Calculated properties

TlRu4Sb9Te3 (space group No. 146) by r²SCAN => shear modulus 64 GPa, Young's modulus 158 GPa
CaY4PtAu9 intermetallic (space group No. 107) by r²SCAN => shear modulus 34 GPa, Young's modulus 91 GPa
barium ruthenium oxide Ba2RuO5 (space group No. 107) by r²SCAN => shear modulus 22 GPa, Young's modulus 59 GPa
Pd2Rh2Sr3Ba2Ge4H5F (space group No. 44) by PBEsol => shear modulus 33 GPa, Young's modulus 82 GPa
GeSi2N4 (space group No. 227) by PBEsol => shear modulus 219 GPa, Young's modulus 521 GPa
full-Heusler SnPd2Sc by r2SCAN+rVV10 => shear modulus 39.4 GPa, Young's modulus 108 GPa
BaPt2Be2 intermetallic (space group No. 139) by r²SCAN => shear modulus 42 GPa, Young's modulus 104 GPa
barium ruthenium oxide Ba3Ru2O10 (space group No. 143) by r²SCAN => shear modulus 16 GPa, Young's modulus 41 GPa
iron gallium nitride Fe2Ga3N5 (space group No. 36) by r²SCAN => shear modulus 88 GPa, Young's modulus 228 GPa
FePt2SbO8 (space group P2) by r2SCAN+U => shear modulus 99 GPa, Young's modulus 258 GPa
BeAgLiSiTe4 (space group No. 82) by r2SCAN+rVV10 => shear modulus 18 GPa, Young's modulus 47 GPa
CdRaSiS4 (space group No. 40) by r2SCAN+rVV10 => shear modulus 17 GPa, Young's modulus 43 GPa